PBEsol ΔSCF on r2SCAN+rVV10 geometries gives a C atom (in C2H5O; bonded to 3 H and C) of the adsorbed product of the step OH* + EtOH → OEt* + H2O on hydroxylated rutile SnO2(110), with 4.7 terminal OH and 4.7 bridging OH per nm² (coverage 0.78 per nm²) (remark: its lab check passed, but had no case like this; the product may have lower forms) a core-level C 1s binding energy (from the vacuum level of the adsorbate-free surface, calibrated to one measured line) of 289.71 eV.
DFT (LDA) gives polar orthorhombic (Pca21) Hf0.75Zr0.25O2 with Ba on 6.25% of the cation sites and compensating vacancies on 3.12% of the O sites (stress-free, one quasi-random Hf23Zr7Ba2O62 cell, uniform polarization reversal with oxygen crossing the cation planes, through Pbcm) (remark: not checked against measurements) a switching barrier of 129.3 meV per formula unit, an energy of the reversed state relative to the start, with the dopants left in place of -3.3 meV per formula unit and a spontaneous polarization (half the charge switched along c) of 60.4 μC/cm².
DFT-r2SCAN gives interstitial Mn in zinc-blende GaP (F-43m) a Bader charge of the Mn atom (defect charge +2) of 0.97 e, a Bader charge of the Mn atom (defect charge +1) of 0.75 e and a Bader charge of the Mn atom (defect charge 0) of 0.58 e.
DFT-r2SCAN predicts that a Zn atom (bonded to 4 O; 2.47 Å from the defect) at interstitial H (charge -1; as H on metal; nearest metals Zn at 1.6 Å, Zn at 1.7 Å, Zn at 2.3 Å, Zn at 2.5 Å and Ga at 2.9 Å) in amorphous Ga-Zn mixed oxide with a molar Ga-to-Zn ratio of 1:2 (remark: not checked against measurements; a learned potential made the glass; usually not the lowest form at this charge; without the cell's charged background, about 0.2 eV higher per unit of positive charge; with the core hole its sign may differ) has an initial-state Zn 1s binding-energy shift (relative to its element's mean in the defect-free film) of -0.37 eV and an initial-state Zn 1s binding-energy shift (relative to the same atom without the defect) of -0.28 eV.
PW6B95-D3(BJ)//ωB97X-D3(BJ) gives the gas-phase ligand exchange Ti(CH3)Cl3 + Zn(C2H5)2 → Ti(C2H5)Cl3 + Zn(C2H5)(CH3) (remark: not checked against measurements) a reaction enthalpy at 298 K of -17.6 kJ/mol.
r2SCAN on HSE06 geometries predicts that a Mg_Hf-Si_Hf pair in HfZrO₄ (hafnium zirconate) (#7) (polar orthorhombic phase, Hf and Zr in alternate (001) planes, charge -1, spin 1/2, about C1 symmetry, nucleus: O with 1 Si at 1.60 Å and 1 Zr at 2.20 Å, 2.72 Å from the atom with the most spin) (remark: this charge is never the stable one) has a quadrupole coupling eQVzz/h of ¹⁷O of -4.00 MHz and a net spin on the atom (in its Voronoi cell) of 0.050 electrons.
DFT-r2SCAN predicts that a Sc_Al-Si_Al pair in wurtzite aluminium nitride (charge +1, C1 symmetry, atom: the defect's Si, with 4 N as neighbours) has an on-site force constant (stiffest axis, with all other atoms held) of 33.8 eV/Å², an on-site force constant (middle axis, with all other atoms held) of 31.6 eV/Å² and an on-site force constant (softest axis, with all other atoms held) of 29.1 eV/Å².
rev-vdW-DF2//r2SCAN+rVV10 gives InMe3 adsorbed on α-cristobalite SiO2(101) with 4.9 OCH3 per nm² (adsorbed without dissociation, 0.61/nm²) (remark: not checked against measurements; at best metastable, as a reacted form is lower in r2SCAN+rVV10) an adsorption energy (negative if bound) of -0.54 eV.
PBEsol ΔSCF on r2SCAN+rVV10 geometries gives a surface O atom (bonded to Ru, and to Si of the adsorbate; 0.8 Å above the adsorbate-free surface's top heavy atom) beside reacted SiH2(NHtBu)2 (split into C8H20N2Si (on O and Ru) and 2 × H (on Ru)) on (0001) face of ruthenium with 25% of its hcp hollows filled by oxygen in a 2×2 superstructure (adsorbate coverage of 0.57 per nm²) (remark: its lab check passed, but had no case like this; other products may be lower) a core-level O 1s binding energy (from the Fermi level, calibrated to one measured line) of 529.46 eV.
r2SCAN+rVV10 gives a shorted thin-film capacitor of wurtzite-structured Al₀.₇₅Y₀.₂₅N(0001) with Zr-terminated ZrN(111) as top and bottom electrodes (single-domain film 8 cation planes thick, atomically sharp contacts, less abundant cation ordered in zigzag chains, rock-salt ZrN strained to match the film, interface at the tail of the polarization vector) (remark: not checked against measurements) an areal density of contacts from the film's Y to the electrode's Zr of 8.1 per nm², a shortest length of contacts from the film's Y to the electrode's Zr of 3.14 Å and a mean length of contacts from the film's Y to the electrode's Zr of 3.19 Å.
r2SCAN with semicore states gives a Zn atom (bonded to 5 O at 1.88 to 2.50 Å) in amorphous 2:3:1 indium-gallium-zinc oxide (melt-quench model no. 4, without defects) (remark: such values missed their lab check; a learned potential made the glass) a quadrupole coupling C_Q of ⁶⁷Zn of -24.5 MHz.
r2SCAN ΔSCF predicts that an O atom (of a hydroxyl; neighbours In at 2.11 Å (which has 5 O), In at 2.25 Å (4 O), In at 2.46 Å (5 O); H at 1.027 Å; 1.03 Å from the defect) at interstitial H (charge -1; as a hydroxyl; nearest metals In at 2.5 Å, In at 2.7 Å, In at 2.8 Å, In at 2.9 Å and In at 2.9 Å) in amorphous In2O3 (remark: a learned potential made the glass; it may ionize in a larger cell; metals trap two of the electrons, and in HSE06 such forms are almost never as stable as charge +1; includes a lasting rearrangement of the glass; without the cell's charged background, about 0.2 eV higher per unit of positive charge) has a core-level O 1s binding-energy shift (relative to its element's mean in the defect-free film) of 0.63 eV.